First-principles data

trigonal GeSi5(11-20) slab [P3m1], 5.9 Å film, hydrogen-capped by r2SCAN+rVV10 → electron affinity 3.24 eV
rhombohedral Y2GeI2 [R-3m], 2D sheet, 2 layers by r2SCAN+rVV10 → electron affinity 4.33 eV
alpha-quartz-type CO2(0001) slab, 4.6 Å film by DFT (PBE) → electron affinity 3.79 eV
monoclinic PdPtS2(100) slab [P2/m], 21.4 Å film by HSEsol (remark: doubtful: the step to a band edge, which was taken from another method's bands, may not hold here) → electron affinity 5.24 eV
ZrS2, 2D sheet by DFT (PBEsol) → electron affinity 5.34 eV
4H-SnS2 [P63mc], sheet, 3 layers by SCAN → electron affinity 5.37 eV; vs measured: SnS2 (P-3m1): electron affinity 4.16 eV (single crystal, 300 K, slight surface contamination, possible band bending, XPS and IPES)
Al3SbAs2 [P3m1], (11-20) surface, 6.3 Å film by HSE06@PBE → electron affinity 4.75 eV
rhombohedral BAlAsBi(11-20) slab [R3m], 5.9 Å film by MS2 → electron affinity 4.36 eV
tetragonal ordered In0.5Al0.5N(110) slab [I-42d], 10.0 Å film by DFT-LDA → electron affinity 4.64 eV
NaAgO [F-43m], (110) surface, 8.1 Å film by HSEsol → electron affinity 3.17 eV
GeBi2Te4 [R-3m], sheet, 2 layers by r2SCAN+rVV10 → electron affinity 4.17 eV
HfPt2S6 [P-31m], sheet, 2 layers by SCAN → electron affinity 4.72 eV